{"compound": "MgSc₃In₂", "space_group": "P3̄m1, trigonal", "method": "PBEsol", "electronic density of states near the Fermi level (within about 0.4 eV) [states/eV per atom]": 0.738, "Voigt–Reuss–Hill shear modulus [GPa]": 30.31, "Hill-averaged Young's modulus [GPa]": 79.25, "elastic stiffness coefficient c11 [GPa]": 141.3, "elastic stiffness coefficient c12 [GPa]": 43.15, "elastic stiffness coefficient c13 [GPa]": 21.87}
{"compound": "La₂AgF₈", "space_group": "C2/m, monoclinic", "system": "Ba_La center, 1 in 6", "method": "PBEsol", "electronic density of states near the Fermi level (within about 0.4 eV) [states/eV per atom]": 0.232}